Pb2SnSe3 (P-3m1), at 2 GPa; PBE; volume: 28 Å³ per atom
GaScO3 (R32, No. 155), at 16 GPa; GLLB-SC; computed smallest direct gap: 7.009 eV
BiInBa (P6_3/mmc, No. 194); MACE-MPA-0 (machine-learned potential); elastic constant C44: 11.17 GPa; Poisson's ratio (Hill average): 0.435
NiFeO2F2 (Pc, No. 7); PBE+U; largest spin moment on one atom: 4.120 μB
GaAgNd2 (P4/mmm, No. 123), at 6 GPa; PBEsol; density of states within about 0.2 eV of the Fermi level: 2.616 states/eV per atom; spin polarisation near the Fermi level: 76.74 %; largest spin moment on one atom: 3.143 μB
Ga3Al2BN6 (Cm), at 4 GPa; PBEsol; volume: 10 Å³ per atom
Zr2CN (P4/mmm, No. 123), +1.2% biaxial strain in the (001) plane; r2SCAN; computed band gap: 0.0 eV
GeSc2Te4 (I-4m2, No. 119), +1.6% biaxial strain in the (001) plane; PBEsol; lattice constant a: 5.925 Å; lattice constant c: 11.50 Å; density: 5.537 g/cm³; mean distance to the nearest neighbour: 2.872 Å; shortest distance from Sc to its first shell of neighbours: 2.840 Å; longest distance from Sc to its first shell of neighbours: 2.963 Å
GeSi4C5 (I-4m2, No. 119), +2.4% uniaxial strain along [110]; GFN1-xTB (tight binding) (remark: doubtful); hole mass (harmonic mean over directions): 0.693 m_e
NiCrB8 (C2/m, No. 12); LDA; volume: 7 Å³ per atom
BaFeF5 (P212121); PBE+U; largest spin moment on one atom: 4.410 μB
Ni2Ti2GeSi3 (Pm, No. 6); PBEsol; density of states within about 0.2 eV of the Fermi level: 0.627 states/eV per atom
Ni2Fe3 (P4/mmm, No. 123); vdW-DF-cx; volume: 11 Å³ per atom
SbInS2Te (Imm2, No. 44); HSE06; computed band gap: 0.6 eV
AlInO3 (R3c, No. 161); PBE (remark: doubtful: it includes the strain energy of another functional's geometry); energy of formation: -2.2 eV per atom
Ag2Cl3 (R-3c, No. 167); PBE+SOC; density of states within about 0.2 eV of the Fermi level: 1.143 states/eV per atom
Rh3Si2 (P-3m1, No. 164); WC; density of states within about 0.2 eV of the Fermi level: 0.243 states/eV per atom
SnTaBa2O6 (P4/mmm, No. 123), +4.5% biaxial strain in the (001) plane, other dimensions held; PBE; computed band gap: 0.0 eV
Ga2PAs (Cmm2, No. 35); LDA; hole mass (harmonic mean over directions): 0.138 m_e
Nb2S3Se (P-6m2), P3m1 order with 15% unlike pairs; PET-OMat-S (machine-learned potential) (remark: doubtful: it includes the strain energy of another functional's geometry); energy of formation: -0.9 eV per atom
Ga4TeSe3 (P3m1), +0.8% biaxial strain in the (0001) plane; PBE+D3(BJ) (remark: doubtful: the gap is so narrow that the bands may be inverted); hole mass (harmonic mean over directions): 0.112 m_e
Nb4C3N (Pm-3m, No. 221); RPBE; shear modulus (Hill average): 179.6 GPa; Young's modulus (Hill average): 446.5 GPa; elastic constant C11: 613.4 GPa; elastic constant C12: 127.2 GPa; elastic constant C44: 146.4 GPa
SnZnCu2O4 (P4mm, No. 99), at 4.5 GPa; PBE+D3(BJ) (remark: doubtful: it relaxed to a cell whose proportions differ from the given one's by over 8%); volume: 12 Å³ per atom
Ga4Fe6Li (R-3m, No. 166); PBE (remark: doubtful: it includes the strain energy of another functional's geometry); energy of formation: -0.1 eV per atom